First-principles data

r2SCAN with semicore states gives a Ga atom (bonded to 4 O at 1.82 to 1.90 Å) in reduced-density amorphous InGaZnO4 (ρ = 4.75 g cm⁻³) (sample 8, generated by quenching, no defect introduced) (remark: such values missed their lab check; a learned potential made the glass) a C_Q (e²qQ/h) of ⁷¹Ga of -20.9 MHz. r2SCAN with semicore states gives a Ga atom (bonded to 4 O at 1.80 to 1.87 Å) in amorphous InGaZnO_x (In/Ga/Zn molar ratio 2/2/1) (sample 2, generated by quenching, no defect introduced) (remark: such values missed their lab check; a learned potential made the glass; the sign means little, as η is near 1) a C_Q (e²qQ/h) of ⁷¹Ga of 16.5 MHz. r2SCAN meta-GGA gives a Ga atom (bonded to 5 O at 1.90 to 1.97 Å) (the higher in coupling of 2 such) in Ga2O3 in the amorphous phase (sample 2, generated by quenching, no defect introduced) (remark: such values missed their lab check; a learned potential made the glass) a C_Q (e²qQ/h) of ⁷¹Ga of 17.3 MHz and a η (EFG) of 0.63. r2SCAN meta-GGA gives a Ga atom (bonded to 5 O; to 4 O without the defect; 3.82 Å from the defect) at interstitial H (charge -1; as a hydroxyl; nearest metals Ga at 2.4 Å, In at 2.5 Å, In at 2.8 Å, Ga at 2.9 Å and Ga at 3.0 Å) in amorphous oxide of In and Ga in the atomic ratio 1:2 (remark: such values missed their lab check; a learned potential made the glass; it may ionize in a larger cell; metals trap two of the electrons, and in HSE06 such forms are almost never as stable as charge +1) a C_Q (e²qQ/h) of ⁷¹Ga of -25.0 MHz and a η (EFG) of 0.80. HSE06 on r2SCAN geometries predicts that a Ga atom (bonded to 4 O; 3.53 Å from the defect) at interstitial H (charge +1; as a hydroxyl; nearest metals Ga at 2.4 Å, Zn at 2.4 Å, Ga at 2.6 Å, Ga at 3.1 Å and Ga at 3.2 Å) in amorphous oxide of Ga and Zn in the atomic ratio 5:1 (remark: such values missed their lab check; a learned potential made the glass) has a C_Q (e²qQ/h) of ⁷¹Ga of 16.4 MHz. r2SCAN meta-GGA gives a Ga atom (bonded to 4 O; 2.82 Å from the defect) at interstitial H (charge -1; as a hydroxyl; nearest metals Zn at 2.5 Å, In at 2.7 Å, Ga at 2.8 Å, In at 2.8 Å and In at 3.0 Å) in amorphous In-Ga-Zn oxide (In:Ga:Zn = 1:3:2) (remark: such values missed their lab check; a learned potential made the glass; metals trap two of the electrons, and in HSE06 such forms are almost never as stable as charge +1; includes a lasting rearrangement of the glass; the sign means little, as η is near 1) a C_Q (e²qQ/h) of ⁷¹Ga of -13.6 MHz and a η (EFG) of 0.92. r2SCAN meta-GGA predicts that a Ga atom (bonded to 4 O; 2.41 Å from the defect) at interstitial H (charge -1; as a hydroxyl; nearest metals Ga at 2.4 Å, In at 2.6 Å, Ga at 2.9 Å, Ga at 3.0 Å and Ga at 3.1 Å) in amorphous oxide of In and Ga in the atomic ratio 1:1 (remark: such values missed their lab check; a learned potential made the glass; metals trap two of the electrons, and in HSE06 such forms are almost never as stable as charge +1; includes a lasting rearrangement of the glass) has a C_Q (e²qQ/h) of ⁷¹Ga of 30.2 MHz and a η (EFG) of 0.26. r2SCAN meta-GGA gives a Ga atom (bonded to 4 O; 3.77 Å from the defect) at an O vacancy holding one H (charge +1; as H on metal; the missing O was bonded to 3 Ga; nearest metals Ga at 1.8 Å, Ga at 2.3 Å, Ga at 2.8 Å, Ga at 3.0 Å and Ga at 3.1 Å) in amorphous In-Ga-Zn oxide (In:Ga:Zn = 1:4:1) (remark: such values missed their lab check; a learned potential made the glass) a C_Q (e²qQ/h) of ⁷¹Ga of 24.5 MHz and a η (EFG) of 0.69.